{"formula": "Mg2Fe5Cu2CdAl6", "sg": "P4/mmm", "xc": "r²SCAN+rVV10", "energy of formation [eV/atom]": -0.16}
{"formula": "V₇Si₄Se₁₈", "sg": "C2/m", "xc": "r²SCAN+rVV10", "remark": "the magnetic order is undecided", "largest atomic moment [μB]": 2.20, "magnetisation [T]": 0.16, "lead of parallel spins over the best other order [meV per magnetic atom]": -1}